diamond-cubic germanium (Fd-3m), vacancy-F pair (v_Ge–F_i), at the measured lattice, charge -2, spin 1/2, about C1 symmetry by DD-PBE0 on HSE06 geometries (remark: probably depends on the cell's size; sensitive to the k-mesh) -> net unpaired spin on all fluorine atoms combined 0.02 electrons, net unpaired spin on all germanium atoms combined 0.98 electrons
monoclinic IGZO (InGaZnO4) (P2/m), Sn-F pair (Sn_Ga–F_i), Ga and Zn ordered in rows, charge +1, spin 1/2, about Cs symmetry by PBEsol on HSE06 geometries -> net unpaired spin on all fluorine atoms combined 0.03 electrons, net unpaired spin on all gallium atoms combined -0.01 electrons, net unpaired spin on all indium atoms combined 0.00 electrons, net unpaired spin on all oxygen atoms combined 0.95 electrons, net unpaired spin on all tin atoms combined 0.00 electrons, net unpaired spin on all zinc atoms combined 0.03 electrons
α-gallium nitride, F-F pair (F_i–F_i), charge -1, spin 1/2, about Cs symmetry by PBEsol on HSE06 geometries -> net unpaired spin on all fluorine atoms combined 0.09 electrons, net unpaired spin on all gallium atoms combined 0.01 electrons, net unpaired spin on all nitrogen atoms combined 0.91 electrons
alpha-quartz SiO2 (P3221), P on Si's site next to interstitial F, charge +1, spin 1/2, about C1 symmetry by PBEsol on HSE06 geometries (remark: HSE06, which gave the structure, may spread the hole too far) -> net unpaired spin on all fluorine atoms combined 0.02 electrons, net unpaired spin on all oxygen atoms combined 0.98 electrons, net unpaired spin on all phosphorus atoms combined 0.00 electrons, net unpaired spin on all silicon atoms combined 0.00 electrons
bixbyite In2O3 (Ia-3), interstitial F next to interstitial H, charge +1, spin 1/2, about C1 symmetry by PBEsol on HSE06 geometries (remark: the defect's images may have set the spin's place) -> net unpaired spin on all fluorine atoms combined 0.02 electrons, net unpaired spin on all hydrogen atoms combined 0.00 electrons, net unpaired spin on all indium atoms combined -0.01 electrons, net unpaired spin on all oxygen atoms combined 0.98 electrons
hexagonal lanthanum oxide, substitutional F impurity at the O site, charge 0, spin 1/2, on the O site with 6 La at a mean 2.73 Å, about C3v symmetry by HSE06 (remark: this charge is never the stable one; the defect's images may have set the spin's place) -> net unpaired spin on all fluorine atoms combined 0.02 electrons, net unpaired spin on all lanthanum atoms combined 0.50 electrons, net unpaired spin on all oxygen atoms combined 0.48 electrons
monoclinic zirconia, F-vacancy pair (F_O–v_O), charge 0, spin 1/2, on the O site with 4 Zr at a mean 2.21 Å and the O site with 3 Zr at a mean 2.09 Å, about C1 symmetry by DD-PBE0 on HSE06 geometries -> net unpaired spin on all fluorine atoms combined 0.04 electrons, net unpaired spin on all oxygen atoms combined 0.23 electrons, net unpaired spin on all zirconium atoms combined 0.73 electrons
orthorhombic disilicon dinitride oxide (Si2N2O) (Cmc21), F-H pair (F_O–H_i), charge -1, spin 1/2, about Cs symmetry by r2SCAN on HSE06 geometries (remark: this charge is never the stable one) -> net unpaired spin on all fluorine atoms combined 0.07 electrons, net unpaired spin on all hydrogen atoms combined 0.19 electrons, net unpaired spin on all nitrogen atoms combined 0.17 electrons, net unpaired spin on all oxygen atoms combined 0.04 electrons, net unpaired spin on all silicon atoms combined 0.53 electrons
zinc-blende Si0.5Ge0.5, vacancy-F pair (v_Ge–F_i), an ordered alloy, charge -1, spin 1, about Cs symmetry by r2SCAN on HSE06 geometries -> net unpaired spin on all fluorine atoms combined 0.05 electrons, net unpaired spin on all germanium atoms combined 1.29 electrons, net unpaired spin on all silicon atoms combined 0.66 electrons
orthorhombic hafnium oxide (HfO2) (Pca21), substitutional F impurity at the O site, charge 0, spin 1/2, on the O site with 3 Hf at a mean 2.10 Å, about C1 symmetry by HSE06 (remark: this charge is never the stable one; the electron may be partly the host's own) -> net unpaired spin on all fluorine atoms combined 0.01 electrons, net unpaired spin on all hafnium atoms combined 0.64 electrons, net unpaired spin on all oxygen atoms combined 0.35 electrons
beta-gallium oxide (C2/m), F-vacancy pair (F_O–v_Ga), charge +1, spin 3/2, on the Ga site with 4 O at a mean 1.84 Å and the O site with 3 Ga at a mean 1.91 Å, about Cs symmetry by DD-PBE0 on HSE06 geometries (remark: the ground state is unsure) -> net unpaired spin on all fluorine atoms combined 0.00 electrons, net unpaired spin on all gallium atoms combined -0.05 electrons, net unpaired spin on all oxygen atoms combined 3.05 electrons
rutile titanium dioxide (P42/mnm), substitutional F impurity at the O site, charge 0, spin 1/2, about Cs symmetry by r2SCAN on HSE06 geometries -> net unpaired spin on all fluorine atoms combined 0.01 electrons, net unpaired spin on all oxygen atoms combined 0.01 electrons, net unpaired spin on all titanium atoms combined 0.98 electrons
cubic Y2O3 (Ia-3), F on O's site, charge 0, spin 1/2, about C1 symmetry by DD-PBE0 on HSE06 geometries (remark: this charge is never the stable one) -> net unpaired spin on all fluorine atoms combined 0.01 electrons, net unpaired spin on all oxygen atoms combined 0.37 electrons, net unpaired spin on all yttrium atoms combined 0.62 electrons